Computed values

r2SCAN+rVV10 gives Mg3SeS2 (Immm, No. 71) a net spin moment of 0.0 μ_B/atom.
r2SCAN+rVV10 predicts that MgSbF5 (P-1) has a net spin moment of 0.0 μ_B/atom.
r2SCAN+rVV10 gives YNdCl3 (C2/m, No. 12) (remark: 4f moments left out) a net spin moment of 0.0 μ_B/atom.
r2SCAN+U+rVV10 predicts that Ba4CaCu2O9C (Pmm2, No. 25) has a net spin moment of 0.0 μ_B/atom.
r2SCANh predicts that P2-type sodium cobalt oxide has a net spin moment of 0.0 μ_B/atom.
revTPSS gives Ga3Nb5 (I4/mcm, No. 140) a net spin moment of 0.0 μ_B/atom.
r2SCAN+rVV10 gives rock-salt ZrC (Fm-3m) a net spin moment of 0.0 μ_B/atom.
r²SCAN gives Ni8ScP2 (C2/m, No. 12) a net spin moment of 0.0 μ_B/atom.
r2SCAN+rVV10 gives SbTeSe3 (P21/m, No. 11) a net spin moment of 0.0 μ_B/atom.
r²SCAN gives Sr2Mg2Zn15 (R-3m) a net spin moment of 0.0 μ_B/atom.
r2SCAN+rVV10 gives PrCa2NaF8 (I4/mmm, No. 139) (remark: 4f moments left out) a net spin moment of 0.0 μ_B/atom.
r²SCAN gives Nb2LiO5 (P1, No. 1) a net spin moment of 0.0 μ_B/atom.
r2SCAN+rVV10 gives Pt2SrAs2 (P21/c, No. 14) a net spin moment of 0.0 μ_B/atom.
HSE06+D3 gives Ge3TeSe2 (P3m1) a net spin moment of 0.0 μ_B/atom.
HSE06 gives yttrium oxytelluride (C2/c, No. 15) a net spin moment of 0.0 μ_B/atom.
r²SCAN predicts that InCuLi2 (F-43m, No. 216) has a net spin moment of 0.0 μ_B/atom.
r²SCAN gives Zn3RuSc2 (P63/mmc, No. 194) a net spin moment of 0.0 μ_B/atom.
r2SCAN+U predicts that SnCuF6 (P-1, No. 2) (remark: the magnetic order is undecided) has a net spin moment of 0.0 μ_B/atom.
r²SCAN predicts that Zr3Sc2N4 (R-3m, No. 166) has a net spin moment of 0.0 μ_B/atom.
r2SCANh predicts that alpha-niobium dioxide has a net spin moment of 0.0 μ_B/atom.
HSE06 predicts that ZnGeAsP (I212121, No. 24) has a net spin moment of 0.0 μ_B/atom.
r²SCAN gives LuLi3P2 (P-3m1, No. 164) a net spin moment of 0.0 μ_B/atom.
HSE06 predicts that SnCu2Tl2Te4 (Fmm2, No. 42) has a net spin moment of 0.0 μ_B/atom.
r2SCAN+U gives TiMnNiO4 (P4322, No. 95) a net spin moment of 0.4 μ_B/atom.